Computed values

B4 MgSe by HSEsol => enthalpy of formation -1.41 eV per atom [observed: MgSe (rocksalt, Fm-3m): formation enthalpy = -272.3 kJ/mol (298 K)]
Li2PtBr6 (P-31m) by HSE06+D3 => V/N 24.3 Å³/atom
LiSmS2 (P-3m1) by vdW-DF-cx (remark: 4f moments left out) => magnetic moment per atom 0.00 μB/atom
VTcCl6 (P1) by r2SCAN+rVV10 => V/N 22.1 Å³/atom
NaLiTa2O6 (P-31m) by HSE06 hybrid DFT => calculated VBM–CBM gap 5.73 eV
FeZn3 (Pm-3m), double counting: fixed, kelvin: 600 by PBEsol+DMFT at 600 K with a fixed double counting => magnetic-ion contribution to the states at the poorer edge of the DMFT gap (0 if there is no gap or a wide band sets it) 0.0 %
Fe2WO6 (Pbcn) by r2SCAN meta-GGA => theoretical density 6.89 g/cc, signed distance to the hull of all other phases (positive above) 23 meV/atom, cohesive energy of the solid 5.76 eV per atom
CdMnSe2 (I-42d) by r2SCAN+rVV10 => maximum on-site magnetic moment 4.23 μ_B, volume magnetization μ0M 0.00 T, magnetic energy difference ΔE = E_other − EFM (lowest-energy other order) -78 meV per magnetic atom
Cs2NaTaS4 (C2/c) by HSE06 hybrid DFT => calculated minimum direct band gap 3.88 eV
HfIr (Pnma) by r2SCAN meta-GGA => magnetic moment per atom 0.00 μB/atom
Tl2AgVSe4 (Fddd) by HSE06 hybrid DFT => calculated minimum direct band gap 1.74 eV
Ba2Cd (P4/mmm) by r2SCAN+rVV10 => theoretical density 4.49 g/cc, cohesive energy of the solid 2.10 eV per atom, Fermi-level density of states 0.925 per eV per atom